First-principles data

| Compound | Space group | Case | Functional | Remark | Result |
|---|---|---|---|---|---|
| Sc3Cu2Zn | P4/mmm | - | MS-PBEl | doubtful: it includes the strain energy of another functional's geometry | E_form -0.33 eV/atom |
| Co2Pt3Cu(101) slab | P4/mmm | 5.2 Å film | DFT (PBEsol) | - | E_surf 2.23 J m-2 |
| TaW3 | P4/mmm | Mo replacing W (next to 8 W), 1 in 24 | DFT (r2SCAN) | - | energy of substitution 0.04 eV |
| SrZn2Al2 | I4/mmm | (100) surface, 8.4 Å film | TM | doubtful: it includes the strain energy of another functional's geometry | E_surf 1.20 J m-2 |
| ordered SrS0.8Se0.2(100) slab | C2/m | 6.1 Å film | HSEsol | doubtful: it includes the strain energy of another functional's geometry | E_surf 1.22 J m-2 |
| HfRh2Al5 | I4/mmm | (100) surface, 8.1 Å film | DFT (r2SCAN) | - | ⟨d_NN⟩ 2.549 Å; slab thickness between the outermost nuclei 6.208 Å; separation of the closest pair of atoms 2.430 Å |
| Sr3Pd6Sn3AsP2 | Fmm2 | - | DFT (r2SCAN) | - | E_form -0.80 eV/atom |
| HfTiGe | I4/mmm | - | PBEsol+DMFT | - | largest local d moment surviving at long times in the paramagnet 0.317 μB; instantaneous d-shell moment (maximum over sites) 1.662 μB; quasiparticle mass enhancement 1/Z 1.260 |
| Pt2CuIn4 | R-3m | - | hybrid DFT (HSE06) | doubtful: it includes the strain energy of another functional's geometry | E_form -0.43 eV/atom |
| tetragonal barium molybdate | - | Ru replacing Mo, 1 in 8 | HLE17 | - | total spin moment m_s of the cell 2 μB; largest local magnetic moment (spin contribution) 1.074 μB |
| Zr3CuAl3Si2 | P31m | In substituting for Al, 1 in 9 | DFT (r2SCAN) | - | lattice parameter along the a axis 6.786 Å; length of lattice vector c 3.798 Å; average distance from the dopant site to its 12 nearest neighbors 2.901 Å; volumetric strain based on volume per atom 1.464 % |
| Sc6ZnTe2(10-10) slab | P-62m | 20.0 Å film | DFT (r2SCAN) | - | E_surf 0.92 J m-2 |